Al2 Pd8 Te1 [C2/m] / DFT (r2SCAN) / interband ε2 (0.5 eV) 64 / interband ε2 (0.75 eV) 41 / interband ε2 (1 eV) 29 / interband ε2 (1.25 eV) 24 / interband ε2 (1.5 eV) 23 / interband ε2 (2 eV) 17
B1 Na1 O4 Si1 [P6<sub>3</sub>] / DFT (r2SCAN) / mean electron effective mass 0.53 electron masses
Cr1 S3 Sc1 [R-3] / DFT (r2SCAN) / nearest neighbours (Cr–S) 2.42 Å / nearest neighbours (Sc–S) 2.55 Å
CeMnNi4 [F-43m] / DFT (r2SCAN) / formation energy -0.3 eV per atom
Be2 Cu1 Ga1 Se4 [I-42m] / r2SCAN shifted to the HSE06 gap / onset of direct absorption at 1 per μm 2.86 eV / theoretical onset above band gap 0.08 eV / onset of direct absorption at 10 per μm 3.41 eV / direct absorption at 589 nm 0.00 per μm / efficiency of an ideal solar cell 0.5 μm thick by direct absorption 5.9 %
As2 Sc3 [Pnma] / DFT (r2SCAN) / absorption of a small sphere in water (400 to 700 nm) 12 μm²/μm³ / absorption of a small sphere in water (700 to 1350 nm) 7.8 μm²/μm³
Ba1 Cs3 O8 P2 [C2/m] / DFT (r2SCAN) / distance to the valence top of the other spin 0.31 eV
Cu2 La1 Zn2 [I4/mmm] / DFT (r2SCAN) / states at the Fermi level 0.64 per eV per atom